Compound	System	Method	Remark	C_Q(⁷¹Ga) [MHz]
amorphous InGaZnO4 (cooled at 3 K/ps)	Ga atom (bonded to 5 O at 1.83 to 2.23 Å), defect-free, quenched sample 7	LAK on r2SCAN geometries	such values missed their lab check; a learned potential made the glass	-23.0